Simulation summary

- fluorine-modified reconstructed m-HfO$_2$(001), with O replaced by 2 F (2.8 per 100 Å²), recoil ejection of HfF2 from the surface, whole HfF$_2$ group kicked away from the surface along its normal, ligands shared with neighbours included, 4 Hf-O and 2 F-Hf surface bonds, Hf 1.21 Å below the topmost atom, 1.06 nm² slab cell at 0 K: DFT (r2SCAN) mean Bader charge on the bonded O neighbors before the kick -1.30 e